DFT results

compound & symmetry & functional & net magnetization [μB/atom] \\
\hline
CsSb$_{2}$Br$_{7}$ & I4/mmm & r²SCAN+rVV10 & 0.00 \\